Simulation summary

PbSnGePAs in P1, no. 1 by PET-MAD-S 1.6 (machine-learned potential) → lowest q = 0 optical phonon frequency ν_opt (minus sign if imaginary) 47.62 cm⁻¹
YHfFe₂CGe₂ in Cm, no. 8 by PET-OMat-S (machine-learned potential) → lowest q = 0 optical phonon frequency ν_opt (minus sign if imaginary) 96.65 cm⁻¹
CdHgSeTe in Pmm2, no. 25 by Stillinger-Weber (force field) → lowest q = 0 optical phonon frequency ν_opt (minus sign if imaginary) 71.47 cm⁻¹
CoPdNi₆ in P6̄m2, no. 187 by PET-OMat-S (machine-learned potential) → lowest q = 0 optical phonon frequency ν_opt (minus sign if imaginary) 118.3 cm⁻¹